Simulation summary

r2SCAN run on tetragonal barium ruthenium gallium boride (BaRu2Ga2B) in P4/mmm, no. 123, 99Ru Mössbauer spectroscopy finished: Ru isomer shift relative to Ru metal = -0.37 mm/s, Ru Mössbauer quadrupole coupling constant e²qQ = 0.58 mm/s, principal EFG component Vzz at the Ru site = 7.54 ×10²¹ V/m², η of the EFG at Ru = 0.81
r2SCAN run on cubic La6CoRuIn2 intermetallic in Fm-3m, no. 225, 99Ru Mössbauer spectroscopy finished: Ru isomer shift relative to Ru metal = 0.10 mm/s, Ru Mössbauer quadrupole coupling constant e²qQ = 0.00 mm/s
r2SCAN run on orthorhombic La4RuSn8 intermetallic in Pmm2, no. 25, 99Ru Mössbauer spectroscopy finished: Ru isomer shift relative to Ru metal = -0.48 mm/s, Ru Mössbauer quadrupole coupling constant e²qQ = -0.23 mm/s, principal EFG component Vzz at the Ru site = -2.94 ×10²¹ V/m², η of the EFG at Ru = 0.22
r2SCAN run on rhombohedral Y4Ru2Au intermetallic in R-3m, no. 166, 99Ru Mössbauer spectroscopy finished: Ru isomer shift relative to Ru metal = 0.16 mm/s, Ru Mössbauer quadrupole coupling constant e²qQ = 0.03 mm/s, principal EFG component Vzz at the Ru site = 0.42 ×10²¹ V/m², η of the EFG at Ru = 0.00
r2SCAN run on Sr3CoRuO6 in C2/c, 99Ru Mössbauer spectrum finished: Ru isomer shift relative to Ru metal = -0.22 mm/s, Ru Mössbauer quadrupole coupling constant e²qQ = 0.83 mm/s, principal EFG component Vzz at the Ru site = 10.8 ×10²¹ V/m², η of the EFG at Ru = 0.54
r2SCAN run on tetragonal La2RuIr3Ga4 intermetallic in P-4m2, no. 115, 99Ru Mössbauer spectroscopy finished: Ru isomer shift relative to Ru metal = -0.39 mm/s, Ru Mössbauer quadrupole coupling constant e²qQ = 0.96 mm/s, principal EFG component Vzz at the Ru site = 12.4 ×10²¹ V/m², η of the EFG at Ru = 0.00
r2SCAN run on tetragonal CaRuAsF in P4/nmm, no. 129, 99Ru Mössbauer spectroscopy finished: Ru isomer shift relative to Ru metal = -0.48 mm/s, Ru Mössbauer quadrupole coupling constant e²qQ = 0.36 mm/s, principal EFG component Vzz at the Ru site = 4.70 ×10²¹ V/m², η of the EFG at Ru = 0.00
r2SCAN run on Hf3VRu2 in P4/mmm, 99Ru Mössbauer spectrum finished: Ru isomer shift relative to Ru metal = -0.09 mm/s, Ru Mössbauer quadrupole coupling constant e²qQ = -0.24 mm/s, principal EFG component Vzz at the Ru site = -3.12 ×10²¹ V/m², η of the EFG at Ru = 0.00